Simulation summary

Within ωB97M-V//r2SCAN+rVV10, the reaction Al(dmae)2* + F* + Hdmae(g) → Al(dmae)3* + HF(g) (dmae = 2-dimethylaminoethoxide) at a top Al atom (originally bonded to 3 O and 3 F) on fluorinated α-Al2O3(0001), with 15.3 F per nm² (1.37 nm² cell) (remark: not checked against measurements; a state may be metastable; crowded by its periodic images) is found to have a reaction energy of the ligand's uptake of 0.44 eV.

The reaction In* + F* + CF3COOH(g) → In(CF3COO)* + HF(g) at a top In atom (originally bonded to 6 F) on InF3 (01-12) (1.17 nm² supercell) was studied in ωB97M-V//r2SCAN+rVV10 (remark: not checked against measurements), where its reaction energy of the ligand's uptake equals -0.69 eV.

The reaction Zr* + F* + H2O(g) → Zr(OH)* + HF(g) at the added Zr atom (originally bonded to 6 F) on β-ZrF4(100) decorated with a single ZrF4 unit (1.54 nm² supercell) was studied in RPBE//r2SCAN+rVV10 (remark: not checked against measurements), where its reaction energy of the ligand's uptake equals 0.89 eV.

Within HSE06-D3(BJ)//r2SCAN+rVV10, the reaction Hf* + F* + SiH4(g) → HfH* + SiH3F(g) at a top Hf atom (originally bonded to 6 F) on HfF4 (-111) (1.78 nm² supercell) (remark: not checked against measurements) is found to have a reaction energy of the ligand's uptake of 0.84 eV.